CHfNTi (P4mm)
functional: DFT-PBEsol
resistivity at 300 K: 20.3 μΩ cm